First-principles data

HgZnSe2 (P3m1) (at 1 GPa) was studied in PET-MAD-S 1.6 (machine-learned potential), where its mean atomic volume equals 25.6 Å3/atom.

Fe₂Re (P6₃/mmc, no. 194) was studied in SevenNet-l3i5 (machine-learned potential), where its second-order elastic constant C44 equals 106.9 GPa, its Voigt-Reuss-Hill Poisson ratio ν_VRH equals 0.293, its isotropic aggregate VP equals 5.550 km s⁻¹, its transverse acoustic velocity vT in polycrystalline form equals 3.002 km s⁻¹ and its ΘD (elastic) equals 438.7 K.